Computed values

DFT (r2SCAN) gives KLiB2O4 (space group No. 82) a mean high-frequency relative permittivity of 2.867, a direction-averaged n(0) of 1.693 and a birefringence (ne − no) of -0.009.
AM05 gives AuGaTe2 (space group No. 122) (remark: without LO-TO splitting) a highest-frequency Γ mode without LO–TO splitting of 205 cm-1.